Computed values

compound; symmetry; system; functional; remark; result
AgNi8CuSn2; P3m1; -; r2SCAN meta-GGA; -; energy of formation 0.1 eV per atom
MgCr2Cl6; C2/m; -; rVV10; -; lowest optical phonon at the zone centre (negative if imaginary) -157.8 cm⁻¹
Pt3Se4; R-3m; -; vdW-DF-cx; doubtful: it includes the strain energy of another functional's geometry; energy of formation -0.2 eV per atom
ZrCoNi; Cmcm; -; HISS; without LO-TO splitting; top optical phonon 295 cm⁻¹
CaInF6; Fm-3m; under biaxial strain of +1.5% in the (001) plane; r2SCAN meta-GGA; doubtful: the average over energy may be far from the value at the Fermi level itself, and can even change the other way; density of states within about 0.2 eV of the Fermi level 1.763 states/eV per atom
Mo2Cr2C3; C2/m; -; r2SCAN meta-GGA; -; "density 7.440 g/cm³; mean distance to the nearest neighbour 1.996 Å; lattice constant a 10.08 Å; lattice constant b 3.023 Å; lattice constant c 5.081 Å; β of the conventional cell 106.8 °"
CaC2; I4/mmm; under biaxial strain of -2.4% in the (110) plane; PET-OMAD-S (machine-learned potential); -; "energy relative to the unstrained cell 11.69 meV/atom; mean in-plane stress, positive in tension -5.454 GPa"
Li2Ti7Nb6O30; P3; -; DFT (PBEsol); -; volume 12 Å³ per atom
TiVO4; Pmmm; -; MACE-MPA-0 (machine-learned potential); -; "transverse speed of sound in a polycrystal 4.292 km/s; elastic Debye temperature 652.4 K"
ThFe2Si2; I4/mmm; -2.4% uniaxial strain along [100]; DFT (PBEsol); -; volume 15 Å³ per atom
Pd8SbP2; C2/m; -; r2SCAN meta-GGA; -; volume 15 Å³ per atom
C7H8N4S; P21; -; RS-DDH; -; calculated smallest direct gap 5.161 eV
Zr2NiGa3; R-3m; -; PET-OMat-S (machine-learned potential); -; energy of formation -0.6 eV per atom
PdCuSn4; P4/mmm; -; PET-OMAD-S (machine-learned potential); -; volume 22 Å³ per atom
Mn3Zn; R-3m; -; PET-OMat-S (machine-learned potential); -; "elastic constant C44 61.22 GPa; Poisson's ratio (Hill average) 0.115; longitudinal speed of sound in a polycrystal 4.567 km/s; transverse speed of sound in a polycrystal 3.012 km/s; elastic Debye temperature 432.8 K"
RaSr2Hg6As6; P-31m; -; PET-MAD-S 1.6 (machine-learned potential); -; bulk modulus 45 GPa